Simulation summary

At the r2SCAN-D4//ωB97X-D3(BJ) level, gaseous ReH3 (name: rhenium trihydride) (remark: not checked against measurements; a ground state's spin is unsure) shows an ionisation energy (vertical) of 8.87 eV, an adiabatic ionization energy of 7.67 eV and a vertical electron affinity EA_v of 1.27 eV.
At the LAK + Landauer transport level, the asymmetric 46.4° grain boundary (12 -11 5)/(16 -3 -5) (Σ29) in CsCl-type RhAl (remark: the same calculation in r2SCAN missed its lab check on pure metals' clean boundaries; a form of nearly equal energy has another resistance; may not be converged) shows a specific resistance of 4.79 fΩ m², an average electron reflection coefficient, incident from the (12 -11 5) grain of 65.5 %, an average electron reflection coefficient, incident from the (16 -3 -5) grain of 67.9 % and a Landauer conductance per unit cross-sectional area of 0.1394 ×10¹⁵ S/m².
At the DFT-r2SCAN level, an O atom (bonded to 4 In; 2.84 Å from the defect) at an O vacancy holding one H (charge -1; as H on metal; the missing O was bonded to 4 In; nearest metals In at 1.7 Å, In at 1.9 Å, In at 2.2 Å, In at 3.1 Å and In at 3.7 Å) in non-crystalline In–Ga–Zn oxide with [In]:[Ga]:[Zn] = 10:1:1 (remark: such values missed their lab check; a learned potential made the glass; it may ionize in a larger cell; metals trap two of the electrons, and in HSE06 such forms are almost never as stable as charge +1) shows a ¹⁷O quadrupolar coupling constant C_Q of -1.37 MHz and an EFG asymmetry parameter η of 0.41.
According to PBEsol ΔSCF on r2SCAN+rVV10 geometries, an F atom (bonded to Si, and to Al of the surface; F-Si 1.89 Å, F-surface Al 1.76 Å) of intact adsorbed SiF4 on bare α-Al2O3(0001) (coverage 0.73 per nm²) (remark: its lab check passed, but had no case like this; partly dissociated, with a bond stretched by over 18%; a bond of the surface opens) has a F 1s core ionization energy (relative to the vacuum level of the surface with no adsorbate, calibrated using one experimental peak) of 692.10 eV.
At the DFT-r2SCAN level, Co on Si's site in diamond cubic Si (Fd-3m) (net spin 1 μB at charge 0 and 2 μB at charge -1) (remark: may be a broken-symmetry spin state; such values missed their lab check) shows a ΔE_rel at q = 0, initial geometry q = -1 of 0.08 eV, an electron–phonon coupling strength (Huang–Rhys factor) in charge state 0, from the geometry of charge state -1 of 4.1, a 1D effective phonon energy ħΩ, charge 0, 0/-1 CCD of 20 meV, a ΔE_rel at q = -1, initial geometry q = 0 of 0.09 eV, an electron–phonon coupling strength (Huang–Rhys factor) in charge state -1, from the geometry of charge state 0 of 4.8 and a 1D effective phonon energy ħΩ, charge -1, 0/-1 CCD of 20 meV.
At the LAK + Landauer transport level, the Si-terminated fluorite CoSi2(111) / 4 atomic planes of bcc Ta(110) / Si-terminated fluorite CoSi2(111) junction (listed from the bottom up, matched at 5:8:5 surface cells, strained by up to 1%, each crystal's close-packed rows turned from the last one's by 25° then 25°, the two leads aligned) (remark: the same calculation in r2SCAN missed its lab check on sharp joins of pure metals; an idealized interface) shows a specific resistance of 2.46 fΩ m², a mean electron reflection probability of 66.9 % and a Landauer conductance per unit cross-sectional area of 0.2717 ×10¹⁵ S/m².
According to HSE06-D3(BJ)//r2SCAN+rVV10, the reaction Hf* + 4 F* + 2 Sn(acac)2(g) → Hf vacancy + HfF2(acac)2(g) + 2 SnF(acac)(g) at a top Hf atom (originally bonded to 5 F and 1 O) on non-crystalline HfO2 with 6.7 F atoms per square nanometre (1.19 nm² surface cell) (remark: r2SCAN+rVV10 missed its lab check on which materials etch; one patch of a glass that a learned potential made; the surface is metastable, as it has a lower form) has a net reaction energy per atom removed of 2.97 eV.
At the ωB97M-V//ωB97X-D3(BJ) level, gaseous IrCp(CNMe) (name: (cyclopentadienyl)(methyl isocyanide)iridium) (remark: a ground state's spin is unsure) shows a 2S+1 (ground state) of 3.
According to B2GP-PLYP-D3(BJ)//ωB97X-D3(BJ), gaseous SCl2 (name: sulfur dichloride) has an adiabatic ionization energy of 9.38 eV and an adiabatic electron affinity E_ea of 2.10 eV.
At the transition-state theory on rev-vdW-DF2//r2SCAN+rVV10 level, bis(cyclopentadienyl)ruthenium adsorbed on a full inhibitor layer of acetylacetone (enol) (bound by Hacac → C5H7O2* + ½ H2; 2.7 per nm²), less one molecule per cell, on bare Cu(111) (1.48 nm² cell, gas at 10 Pa) (remark: not checked against measurements; with estimated vibrations) shows a log10 θ_eq of the intact molecule at 250 °C, neglecting reactions of -5.1.
At the DFT-r2SCAN level, interstitial H in non-crystalline In-Zn oxide of metal ratio In:Zn = 1:3 (q = -1, hydroxyl site: O coordinated by Zn (1.97 Å), Zn (2.17 Å), Zn (2.37 Å), next O 1.67 Å away from H) (remark: a learned potential made the glass; this method's wavenumbers just missed their lab check) shows a calculated harmonic O-H stretch frequency of 3265 cm^-1, a r(O–H) of 0.985 Å and a net charge on H by Bader partitioning of 0.60 e.
According to r2SCAN+rVV10, tetrakis(dimethylamido)hafnium adsorbed on a full inhibitor layer of benzenethiol (bound by PhSH → C6H5* + S* + ½ H2; 1.9 per nm²) on Ru (0001), bare (1.57 nm² supercell) (remark: not checked against measurements) has a molecular adsorption energy (negative if bound) of -0.93 eV.
According to ωB97M-V//ωB97X-D3(BJ), the gas-phase ion-pair formation e⁻ + MoO2Cl2(py) → MoOCl2(py)⁺ + O⁻ + e⁻ (py: pyridine) (remark: not checked against measurements) has a thermochemical threshold at 0 K of 10.88 eV.
At the rev-vdW-DF2 level, O adlayer on the Si-terminated TaSi2(10-12) surface (surface cell area 1.53 nm²) (remark: not checked against measurements; the surface itself rearranges) shows an E_form per adsorbate (mean, 13.8 nm⁻², O2(g) reference) of -3.82 eV and an E_form per adsorbate (mean, 15.7 nm⁻², O2(g) reference) of -3.77 eV.
At the ωB97M-V//ωB97X-D3(BJ) level, the gas-phase ion-pair formation e⁻ + triaz → CH3CHNNNCH(CH3)2⁺ + CH3⁻ + e⁻ (parent molecule: the neutral radical of the 1,3-diisopropyltriazenido ligand) (remark: not checked against measurements) shows a thermochemical threshold at 0 K of 9.18 eV.
At the r2SCAN+rVV10 level, the band of the wag of SiH2 bonded to two Si (mixed with the twist of SiH2 bonded to two Si; one mode per cell) at the reacting site after the step Si2H6(g) → Si2H5* + H* (at the two atoms of one dimer (bare Si and bare Si)) on clean Si0.75Ge0.25(001)-2×1 (cell area 2.4 nm²) (remark: the product may have lower forms) shows a share of the assigned vibration in the band of 51 %.
According to scalar-relativistic r2SCAN, the Rb + Tc system (two neutral atoms in free space) (unrestricted formalism, lowest electronic state obtained) (remark: the basis may hold a barely bound electron too tightly) has a number of unpaired electrons (n_α − n_β) at r = 0.35 Å of 2.
According to PBEsol (partly with r2SCAN force constants) + T-matrix and Boltzmann transport, a Sb substitutional (SbGe) in Ge (germanium) (charge +1, defect conc. 1E20 cm-3, w/o free-carrier scattering) (remark: the same calculation in r2SCAN missed its lab check on dopants that give free carriers; the host's gap nearly or wholly closes in this functional) has a LTC at 300 K with a 20 nm boundary MFP of 6.54 W/(m·K), a LTC at 300 K with a 100 nm boundary MFP of 13.3 W/(m·K) and a LTC at 300 K with a 1000 nm boundary MFP of 23.9 W/(m·K).
At the PBE0-D3(BJ)//ωB97X-D3(BJ) level, the gas-phase dissociative electron attachment e⁻ + Hf(NMe2)3(NEtMe) → Hf(NMe2)3⁻ + NEtMe (remark: not checked against measurements) shows a thermochemical threshold at 0 K of 3.85 eV.
At the DFT-r2SCAN level, N on O's site in amorphous In-Ga-Zn oxide (In:Ga:Zn = 1:1:2) (charge +1, as N bonded to an O, with O bonded to Zn at 2.11 Å, In at 2.23 Å, Zn at 2.41 Å, and N bonded to Zn at 2.03 Å, Zn at 2.10 Å, In at 2.18 Å) (remark: a learned potential made the glass) shows a r(O–N) of 1.543 Å, a harmonic frequency of the defect's highest localized mode with the host clamped of 709 cm^-1, a Bader charge q_Bader of that O of -0.91 e and a Bader charge q_Bader of that N of -0.85 e.
According to transition-state theory on rev-vdW-DF2//r2SCAN+rVV10 (no better than guessing on published processes), the initial uptake of HfCl4 after the inhibitor acetylacetone (enol) (100 Pa; a layer with a one-molecule gap in each cell wherever it stays) on bare Cu(111) as against amorphous SiO2 with 4.1 × 10¹⁴ OH/cm² (precursor partial pressure 10 Pa) (remark: this method missed its lab check on sticking probabilities; first steps on ideal surfaces, not a film's selectivity; one patch of a glass that a learned potential made; the limits are for a further step that takes 1 s or no time; the slab has a lower form; this approach missed its lab check on selectivity; uptake on Cu(111) may be too high) has a lower bound on the base-10 logarithm of the uptake rate on Cu(111) relative to SiO2 at 150 °C of -8.7, a lower bound on the base-10 logarithm of the uptake rate on Cu(111) relative to SiO2 at 250 °C of -9.8, a lower bound on the base-10 logarithm of the uptake rate on Cu(111) relative to SiO2 at 350 °C of -10.1, an upper bound of log_10(r_Cu(111)/r_SiO2), r = uptake rate, at 150 °C of 0.1, an upper bound of log_10(r_Cu(111)/r_SiO2), r = uptake rate, at 250 °C of 0.4 and an upper bound of log_10(r_Cu(111)/r_SiO2), r = uptake rate, at 350 °C of 0.9.
At the PBE0-D3(BJ) level, the gas-phase reaction SnMe2(OH)2 → SnMe(OH)2 + Me shows a ΔH_diss(298 K) of the bond of 275.1 kJ/mol and a reaction entropy at 298 K and 1 bar of 160 J/(mol K).
At the B2GP-PLYP-D3(BJ)//ωB97X-D3(BJ) level, the gas-phase dissociative electron attachment e⁻ + InMe(NMe2)2 → InMe(NMe2)⁻ + NMe2 (remark: not checked against measurements) shows a thermochemical threshold at 0 K of 0.90 eV.
According to r2SCAN with HSE06 band edges, an interstitial Ar atom (Ar_i) in tetragonal zirconia (remark: a lower state may be missing; the carriers may be the host's own; an unsure finite-size correction) has a ZPL position for electron capture by a center of charge +4 of 3.74 eV, a Franck–Condon shift for electron capture at charge +4 of 3.08 eV, an average vibrational quantum for electron capture by a centre of charge +4 of 37 meV, a lower bound on the Huang–Rhys factor S for electron capture in charge state +4 of 83.8 and a classical barrier for electron capture by multiphonon emission at a center of charge +4 of 0.04 eV.
According to DFT (LDA), ZrO2 with the monoclinic P21/c structure, Cd acceptors on 6.25% of the cation sublattice, O-site vacancies (3.12%) providing charge compensation (zero external stress, random alloy modelled by one Zr30Cd2O62 SQS) (remark: not checked against measurements) has a smallest pseudocubic lattice constant of 5.109 Å, a length of the middle pseudocubic axis of 5.158 Å and a length of the longest pseudocubic cell edge of 5.272 Å.
According to transition-state theory on r2SCAN+rVV10, the reaction Si-C + HF → Si-F + H-C of one molecule with one Si-C bond in amorphous Si42C10O64 cell representing H-free SiOC with 9 at.% C (at one bond of length 1.97 Å chosen for a low saddle-point energy, nearest neighbours 2 O and 2 C for the attacked Si and 4 Si for the leaving C (at 84°, 104° and 129° relative to the bond)) (remark: not checked against measurements; the glass is a bond-switching model; no tunnelling or back reaction) has a base-10 logarithm of the ZPE-inclusive rate prefactor in s⁻¹ at 900 °C of 12.5.
According to r2SCAN+rVV10, the polar Pca2₁ phase of HfO2 with 6.25 cat.% Nb and N on 3.12% of anion sites (σ = 0, Hf30Nb2O62N2 SQS (one configuration), monodomain, direction 1 = longest axis, direction 3 = +P defined from the fluorite structure) (remark: not checked against measurements) has a d33 of -1.7 pm/V, a d31 of -3.5 pm/V, a d32 of -2.2 pm/V, a d15 of -3.3 pm/V, a d24 of 7.4 pm/V and a d33,f of a substrate-clamped film along the c axis of -3.38 pm/V.
According to a collision-limit estimate on ωB97M-V//PBE0-D3(BJ), the gas-phase reaction [AlH2Br]2 → 2 AlH2Br (remark: not checked against measurements) has an upper limit of log10 k∞ (k∞ in s⁻¹) at 200 °C of 4.1, an upper limit of log10 k∞ (k∞ in s⁻¹) at 300 °C of 6.4 and an upper limit of log10 k∞ (k∞ in s⁻¹) at 400 °C of 8.0.
At the ωB97M-V/SMD//B3LYP-D4 with no outer waters level, the aqueous conversion of [YCl(H2O)7]²⁺ (dodecahedral, singlet) to [YCl(H2O)6]²⁺ (capped octahedral, singlet) (H₂O(l) used to balance the equation) (remark: not checked against measurements) shows a standard Gibbs free energy change at 25 °C of 10.4 kJ/mol.
At the r2SCAN+rVV10//rev-vdW-DF2 level, the reaction Mo(N(CH3)2)* → Mo* + N(CH3)2* on Mo(321) (remark: the same calculation in rev-vdW-DF2 missed its lab check) shows an E_a from the adsorbed reactant of 0.35 eV.
At the LC-ωPBE-D3(BJ)/SMD//B3LYP-D4 level, the formation of SiF2(OH)(SiH3) and SiH4 from SiF2(SiH3)2 and H2O in aqueous solution (purely implicit solvation in pure water, undissociated molecules at 1 M) (remark: checked against only a few measurements) shows a free-energy change ΔG from reactants to products at 25 °C of -120.1 kJ/mol.
At the harmonic transition-state theory on rev-vdW-DF2 level, the reaction Hf(NH2)Cl4* → Hf(NH2)Cl3* + Cl* on Hf/N-terminated HfN(100) (remark: this method missed its lab check on barriers; the program warned about an electronic state) shows a log10 k_f(200 °C) in s⁻¹ of 5.3, a log10 k_f(300 °C) in s⁻¹ of 6.6, a log10 k_f(400 °C) in s⁻¹ of 7.5 and a lg(k_rev/s⁻¹) at 300 °C, site-normalised, unit coverages of 2.8.